Computed values

## gas-phase dissociation CoMe(CO)3⁺ → CoMe(CO)2 + CO⁺
ωB97M-V//ωB97X-D3(BJ) results
remark: not checked against measurements; the double hybrid and the other functionals disagree
E_diss at 0 K: 7.94 eV